We ran r2SCAN+U, with Eu²⁺ and U = 5 eV on Eu3(BO3)2 [R-3, No. 148] and found that its position of the lowest empty 4f level by r2SCAN+U is 12.1 eV and its position of the highest filled 4f level by r2SCAN+U is 2.0 eV.

We ran r2SCAN on CaICl [P-3m1] and found that its density is 3.16 g/cm³, its energy above competing phases is 33 meV/atom and its cohesive energy is 3.82 eV/atom.

We ran r2SCAN on NaAu3Se2 [C2/m] and found that its volume is 25.4 Å³ per atom.

When CaN2 [I4/mmm, No. 139] is calculated with r2SCANh, the net moment is 0.00 μB per atom.